DFT results

compound & space group & method & remark & result \\
\hline
La3Pd3PtGa4 & Imm2 & PET-MAD-S 1.6 (machine-learned potential) & - & Voigt–Reuss–Hill shear modulus 14.99 GPa; E$_{Hill}$ 42.27 GPa; maximum zone-centre phonon frequency ω$_{max}$ of the modelled cell 204.3 cm⁻¹; formation energy referenced to the Immm phases of La$_{3}$Pd$_{4}$Ga$_{4}$ and La$_{3}$Pt$_{4}$Ga$_{4}$ 6.917 meV/atom; Poisson's ratio from the Hill-averaged bulk and shear moduli 0.410; isotropic aggregate V$_{P}$ 3.409 km s⁻¹ \\
VCu$_{7}$Ru & Imm2 & MACE-MPA-0 (machine-learned potential) & - & Voigt–Reuss–Hill shear modulus 52.03 GPa; E$_{Hill}$ 139.4 GPa; maximum zone-centre phonon frequency ω$_{max}$ of the modelled cell 254.3 cm⁻¹; formation energy referenced to the I4/mmm phases of VRu$_{8}$ and VCu$_{8}$ 30.35 meV/atom; Poisson's ratio from the Hill-averaged bulk and shear moduli 0.339; isotropic aggregate V$_{P}$ 4.929 km s⁻¹ \\
K$_{2}$LiScCl$_{6}$ & I4/m & MACE-MPA-0+D3(BJ) (machine-learned potential) & - & Voigt–Reuss–Hill shear modulus 12.94 GPa; E$_{Hill}$ 33.66 GPa; second-order elastic constant C$_{11}$ 45.67 GPa; second-order elastic constant C$_{12}$ 14.68 GPa; second-order elastic constant C$_{13}$ 22.22 GPa; second-order elastic constant C$_{33}$ 44.15 GPa \\
K$_{2}$SrSnBr$_{6}$ & R3 & DFT (PBEsol) & - & Voigt–Reuss–Hill shear modulus 5.67 GPa; E$_{Hill}$ 15.50 GPa; second-order elastic constant C$_{11}$ 29.64 GPa; second-order elastic constant C$_{12}$ 18.91 GPa \\
HfNbInC & P$\bar{3}$m1 & SevenNet-0 (machine-learned potential) & - & Voigt–Reuss–Hill shear modulus 43.65 GPa; E$_{Hill}$ 118.1 GPa; second-order elastic constant C$_{11}$ 200.2 GPa; second-order elastic constant C$_{12}$ 98.99 GPa; second-order elastic constant C$_{13}$ 102.5 GPa; second-order elastic constant C$_{33}$ 193.8 GPa \\
Fe2Mn & P-3m1 & DFT (PBEsol) & - & Voigt–Reuss–Hill shear modulus 109.6 GPa; E$_{Hill}$ 286.0 GPa; second-order elastic constant C$_{11}$ 431.7 GPa; second-order elastic constant C$_{12}$ 160.7 GPa; second-order elastic constant C$_{13}$ 140.6 GPa; second-order elastic constant C$_{33}$ 451.3 GPa \\
MgCd$_{2}$S$_{2}$Te & P3m1 & PET-MAD-S 1.6 (machine-learned potential) & - & Voigt–Reuss–Hill shear modulus 16.70 GPa; E$_{Hill}$ 45.10 GPa; second-order elastic constant C$_{11}$ 76.51 GPa; second-order elastic constant C$_{12}$ 37.28 GPa; second-order elastic constant C$_{13}$ 35.10 GPa; second-order elastic constant C$_{33}$ 84.47 GPa \\
ordered LaSe$_{1.5}$S$_{0.5}$ & Imm2 & MACE-MPA-0+D3(BJ) (machine-learned potential) & - & Voigt–Reuss–Hill shear modulus 21.70 GPa; E$_{Hill}$ 56.89 GPa; maximum zone-centre phonon frequency ω$_{max}$ of the modelled cell 356.6 cm⁻¹; formation energy referenced to the Immm phases of LaSe$_{2}$ and LaS$_{2}$ 40.26 meV/atom; Poisson's ratio from the Hill-averaged bulk and shear moduli 0.311; isotropic aggregate V$_{P}$ 3.801 km s⁻¹ \\
SrRh2As2 & P21/c & MACE-MPA-0 (machine-learned potential) & - & Voigt–Reuss–Hill shear modulus 21.72 GPa; E$_{Hill}$ 58.15 GPa; Poisson's ratio from the Hill-averaged bulk and shear moduli 0.339; isotropic aggregate V$_{P}$ 3.533 km s⁻¹; v$_{t}$ (polycrystal) 1.745 km s⁻¹; θ$_{D}$ from the mean sound velocity 212.6 K \\
Sn$_{2}$GeTeSe$_{3}$ & Cm & PET-OMAD-S (machine-learned potential) & - & Voigt–Reuss–Hill shear modulus 17.85 GPa; E$_{Hill}$ 47.21 GPa; maximum zone-centre phonon frequency ω$_{max}$ of the modelled cell 190.5 cm⁻¹; formation energy referenced to the C2/m phases of Sn$_{2}$GeTe$_{4}$ and Sn$_{2}$GeSe$_{4}$ 8.290 meV/atom; Poisson's ratio from the Hill-averaged bulk and shear moduli 0.322; isotropic aggregate V$_{P}$ 3.331 km s⁻¹ \\
RuNi5Cu2 & Immm & SevenNet-l3i5 (machine-learned potential) & - & Voigt–Reuss–Hill shear modulus 72.17 GPa; E$_{Hill}$ 194.0 GPa; Poisson's ratio from the Hill-averaged bulk and shear moduli 0.344; isotropic aggregate V$_{P}$ 5.669 km s⁻¹; v$_{t}$ (polycrystal) 2.765 km s⁻¹; θ$_{D}$ from the mean sound velocity 410.1 K \\
Hg$_{2}$Ge$_{2}$P$_{3}$As & C2, #5 & DFT (r2SCAN) & - & Voigt–Reuss–Hill shear modulus 36.96 GPa; E$_{Hill}$ 94.48 GPa; Poisson's ratio from the Hill-averaged bulk and shear moduli 0.278; isotropic aggregate V$_{P}$ 4.340 km s⁻¹; v$_{t}$ (polycrystal) 2.407 km s⁻¹; θ$_{D}$ from the mean sound velocity 279.7 K \\
AuZn$_{5}$ & P2$_{1}$/m & PET-MAD-S 1.6 (machine-learned potential) & doubtful & Voigt–Reuss–Hill shear modulus 15.67 GPa; E$_{Hill}$ 44.39 GPa; Poisson's ratio from the Hill-averaged bulk and shear moduli 0.416; isotropic aggregate V$_{P}$ 3.334 km s⁻¹; v$_{t}$ (polycrystal) 1.261 km s⁻¹; θ$_{D}$ from the mean sound velocity 173.8 K \\
RuFeIr3 & C2/m & PET-OMat-S (machine-learned potential) & - & Voigt–Reuss–Hill shear modulus 138.3 GPa; E$_{Hill}$ 299.7 GPa; Poisson's ratio from the Hill-averaged bulk and shear moduli 0.083; isotropic aggregate V$_{P}$ 4.157 km s⁻¹; v$_{t}$ (polycrystal) 2.802 km s⁻¹; θ$_{D}$ from the mean sound velocity 379.4 K \\
FrGaP & Immm & PET-MAD-S 1.6 (machine-learned potential) & - & Voigt–Reuss–Hill shear modulus 13.99 GPa; E$_{Hill}$ 35.09 GPa; Poisson's ratio from the Hill-averaged bulk and shear moduli 0.254; isotropic aggregate V$_{P}$ 2.852 km s⁻¹; v$_{t}$ (polycrystal) 1.637 km s⁻¹; θ$_{D}$ from the mean sound velocity 166.6 K \\
BaSI & C2/m & DFT (PBEsol) & - & Voigt–Reuss–Hill shear modulus 10.15 GPa; E$_{Hill}$ 26.52 GPa; Poisson's ratio from the Hill-averaged bulk and shear moduli 0.306; isotropic aggregate V$_{P}$ 2.781 km s⁻¹; v$_{t}$ (polycrystal) 1.470 km s⁻¹ \\